{"compound": "O3-NaFeO₂", "method": "PBE", "remark": "not the ground state", "near-Fermi-level density of states (DOS, window half-width ≈ 0.4 eV) [states/eV per atom]": 0.451, "near-EF spin polarization [%]": -1.75, "largest single-site spin moment (m_max) [μB]": 3.822, "lab value": "NaFeO2 (β, Pna21): ordered moment 4.2 μB (for Fe, 290 K)"}
{"compound": "tetragonal NiCuAl₂", "space_group": "P4/mmm, No. 123", "system": "point defect V_{Cu}[0], 32-atom supercell", "method": "PBE", "near-Fermi-level density of states (DOS, window half-width ≈ 0.4 eV) [states/eV per atom]": 0.267}
{"compound": "tetragonal ScVSi₂S₂", "space_group": "P4mm, No. 99", "system": "point defect Vac_{S}[0] (next to 4 Sc and 1 V), 24-atom supercell", "method": "PBE", "near-Fermi-level density of states (DOS, window half-width ≈ 0.4 eV) [states/eV per atom]": 0.518, "near-EF spin polarization [%]": 13.23, "net spin magnetic moment per cell [μB]": 1.712, "largest single-site spin moment (m_max) [μB]": 0.841}
{"compound": "trigonal HfReSi", "space_group": "P31m, No. 157", "system": "point defect V_{Hf}[0], 27-atom supercell", "method": "vdW-DF-cx", "near-Fermi-level density of states (DOS, window half-width ≈ 0.4 eV) [states/eV per atom]": 0.518}
{"compound": "trigonal NbWSSe₃", "space_group": "P3m1, No. 156", "method": "MS2", "remark": "doubtful", "near-Fermi-level density of states (DOS, window half-width ≈ 0.4 eV) [states/eV per atom]": 0.407}
{"compound": "tetragonal SrAuSi₃", "space_group": "I4mm, No. 107", "system": "point defect As_{Si} (5-fold site), 1 of 15 replaced", "method": "r2SCAN+D3(BJ)", "near-Fermi-level density of states (DOS, window half-width ≈ 0.4 eV) [states/eV per atom]": 0.247}
{"compound": "orthorhombic HfTiN", "space_group": "Pmn2₁, No. 31", "system": "point defect V_{Hf}[0], 24-atom supercell", "method": "PBEsol", "near-Fermi-level density of states (DOS, window half-width ≈ 0.4 eV) [states/eV per atom]": 0.616}
{"compound": "CaCu5-type LaCu5", "space_group": "P6/mmm", "system": "neutral Cu vacancy (6-fold site), 36-atom cell", "method": "r2SCAN", "near-Fermi-level density of states (DOS, window half-width ≈ 0.4 eV) [states/eV per atom]": 0.602}